Crystal & Symmetry & Method & Largest clamped electro-optic coefficient [pm/V] & n³r^S in the optimum orientation [pm/V] & Maximum clamped EO figure of merit n³r/ε_r (ε_r in the field direction) [pm/V] \\
\hline
NaTiO(PO4) & Cc & at 0 K, r2SCAN & 56.11 & 516.4 & 17.15 \\